DFT results

| Formula | Space group | System | Method | Computed min. direct gap [eV] |
|---|---|---|---|---|
| SnPtS4 | P2/m | -1% biaxial strain in the (100) plane | PBE0@PBE | 2.474 |